non-crystalline SnO₂, reaction Sn-O + HF → Sn-F + H-O of one molecule with one Sn-O bond, at one 1.97 Å bond picked for a low product, with the attacked Sn bonded to 5 O, and the leaving O to 2 Sn at an angle of 142° to the bond, before the molecule comes by r2SCAN+rVV10 (remark: a learned potential made the glass) => Bader charge on the attacked Sn atom 2.50 e, partial charge (Bader) on the leaving O -1.26 e